First-principles data

HISS predicts that Pb3SeTe2 (010) (space group C2/c) (13.4 Å film) has a calculated Eg of 1.5 eV.
DFT (r2SCAN) predicts that ZnCd4S3Se2 (space group Immm) has an atomic volume of 21 Å^3/atom.
HSE12s gives Ca2RuH6 (111) (space group Fm-3m) (16.4 Å film) an IP of 4.9 eV.
hybrid DFT (HSE06) gives CdCo2F6 (10-10) (space group P-31m) (17.9 Å film) a mean nearest-neighbour distance of 2.034 Å, a slab thickness between the outermost nuclei of 17.09 Å and a smallest interatomic separation of 1.891 Å.
MACE-MPA-0+D3(BJ) (machine-learned potential) gives Cs2KMoBr4Cl2 (space group I4/mmm) an atomic volume of 35 Å^3/atom.
Experimentally, undoped MgGeP2 (sphalerite, F-43m) has a band gap of 2.0 eV. hybrid DFT (HSE06) predicts that Be replacing Mg in chalcopyrite MgGeP2 (1 in 10) has a calculated widest band gap in the vicinity of the Fermi level of 2.119 eV and a calculated energy gap between occupied and unoccupied states of 2.119 eV.
r2SCAN+rVV10 gives CrMnAl2 (110) (space group P4mm) (4.1 Å film) a density of electronic states g(E) within roughly 0.2 eV on either side of the Fermi level of 0.673 states/eV per atom, a spin polarization near EF of -23.72 % and a highest spin moment of any atom of 3.699 Bohr magnetons.
hybrid DFT (HSE06) predicts that Nb6Mn5Ru (space group Immm) has a density of electronic states g(E) within roughly 0.4 eV on either side of the Fermi level of 0.290 states/eV per atom.
PET-OMat-S (machine-learned potential) gives Na3Ag3Mn3Te5S (space group Cm) (close pair) (remark: not the ground state) a pair interaction energy E_int (negative values indicate attraction) of -0.217 eV.
DFT (PBEsol) gives Co3NiAg2Al6 (space group I4mm) a net magnetic moment μ of 0.1 Bohr magnetons per atom.
DFT (PBEsol) predicts that Cr replacing Fe (next to 8 Fe and 4 Ni) in MnFe6Pt2Ni (space group P4mm) (4.17% Cr) (remark: doubtful) has a lattice parameter a of 2.657 Å, a lattice parameter c of 16.81 Å, a mean dopant–neighbour distance over the 12 closest atoms of 2.507 Å and a relative change in mean atomic volume of -0.169 %.
r2SCAN+SOC predicts that W replacing Sc (site 2 of 2) in Sc4C2Bi (space group R-3m) (25% W) has a density of electronic states g(E) within roughly 0.4 eV on either side of the Fermi level of 0.563 states/eV per atom.
r2SCAN+SOC predicts that a free-standing 2D crystal of TaMoS3Te (space group P2/m) (1 layer) (remark: doubtful: it includes the strain energy of another functional's geometry) has an enthalpy of formation of -0.9 eV per atom.
DFT (LDA) predicts that Al5Se8 (001) (space group F-43m) (15.6 Å film) has a calculated Eg of 0.0 eV.
DFT (PBEsol) gives CrB-type NiB (001) (7.4 Å film) a work function φ of 5.3 eV.
PET-OMat-S (machine-learned potential) predicts that BaZnSi (11-20) (space group P63/mmc) (8.6 Å film) has a surface energy σ of 0.7 J/m^2.